Calculations on YZn2Al2 (No. 139) with DFT-r2SCAN yield a C33 of 139.7 GPa, a C44 of 66.08 GPa, a Poisson's ratio (Voigt–Reuss–Hill average) of 0.241, a polycrystalline P-wave velocity of 5.716 km/s, a transverse acoustic velocity v_T in polycrystalline form of 3.340 km/s and a Θ_D (elastic) of 419.7 K.
With SCAN+rVV10, we obtain for MoNi2Al (No. 123) an atomic volume of 12.1 Å³ per atom.